First-principles data

ferroelectric lithium niobate, W interstitial defect / DD-RSH-CAM (remark: a lower state may be missing; a further charge may be stable; the guest may have taken a host atom's site; this method missed its lab check) / upper limit of the stable charge-state range 6 e
ordered Ge₀.₂₅Si₀.₇₅ (space group P-4m2), substitutional Rh impurity at the Ge site, an ordered alloy / HSE06 hybrid DFT (remark: this method missed its lab check) / upper limit of the stable charge-state range 1 e / lowest stable charge state -1 e